Simulation summary

We ran r²SCAN+rVV10 on CsNdZnTe₃ [Cmcm] and found that its elastic constant (C44) is 4.6 GPa, its elastic constant (C55) is 16.9 GPa and its elastic constant (C66) is 15.7 GPa.

We ran r²SCAN+rVV10 on Sr₅CaSb₄ [C2/m] and found that its elastic constant (C11) is 38.0 GPa, its elastic constant (C12) is 29.7 GPa, its elastic constant (C13) is 7.8 GPa, its elastic constant (C22) is 61.2 GPa, its elastic constant (C23) is 19.4 GPa and its elastic constant (C33) is 80.6 GPa.

When Na2SO4·8H2O [P-1] is calculated with r²SCAN+rVV10, the elastic constant (C11) is 48.1 GPa, the elastic constant (C12) is 23.6 GPa, the elastic constant (C13) is 21.1 GPa, the elastic constant (C22) is 49.8 GPa, the elastic constant (C23) is 22.7 GPa and the elastic constant (C33) is 47.5 GPa.

We ran r2SCAN on Nb₂VSi₆ [C222] and found that its elastic constant (C44) is 139 GPa, its elastic constant (C55) is 146 GPa and its elastic constant (C66) is 158 GPa.